Calculated properties

Compound	System	Method	Remark	Oxygen-17 quadrupolar coupling C_Q [MHz]	EFG tensor asymmetry
amorphous oxide with a metal composition of In:Ga:Zn = 4:1:1	O atom (bonded to 3 In and 1 Zn; 3.67 Å from the defect) at an O vacancy (charge +2; the missing O was bonded to 2 In, 1 Ga and 1 Zn; nearest metals Ga at 2.3 Å, In at 2.3 Å, In at 2.5 Å, Zn at 2.7 Å and In at 3.6 Å)	r²SCAN	such values missed their lab check; a learned potential made the glass; includes a lasting rearrangement of the glass	-1.54	0.87